Crystal	Case	Functional	Remark	Mean length of the bonds involved in the stretch [Å]
α-cristobalite SiO2(101) with 4.9 single silanols per nm²	band of the Si-O stretch of O bonded to In and Si (one mode per cell) at the reacting site after the step O-SiMe3* + InMe3 → O-InMe2* + SiMe4 (earlier: SiMe3(NMe2) binds at O-H and loses NMe2 as HNMe2), 1.6 nm² cell	DFT (PBEsol)	another conformer than in r2SCAN+rVV10; the product may have lower forms	1.609